Calculated properties

* freestanding HfO2 membrane with (001) faces and 6 cation layers, derived from the antipolar orthorhombic Pbca polymorph, each surface loses 2 O per 52 Å² cell and gains 2 F per O lost, hkl referred to a 10.0 × 5.2 × 5.0 Å cell: r²SCAN on r²SCAN+rVV10 geometries (remark: not checked against measurements; the bare film is only metastable) energy change from the bare film (per O replaced by 2 F, taking up HF and giving off H2O, negative if favorable) -2.710 eV
* a free-standing (011) film of 8 cation layers cut from polar orthorhombic (Pca21) Hf0.5Zr0.5O2, polar axis c, Hf and Zr in alternate planes, with 1 NH3 taken up on each face per 37 Å² cell: r²SCAN on r²SCAN+rVV10 geometries (remark: not checked against measurements; includes the effect of the field from its faces' net charge; the bare film is only metastable; it may have no barrier to the lower form; only metastable) energy change from the bare film (per NH3 taken up, negative if favorable) -1.260 eV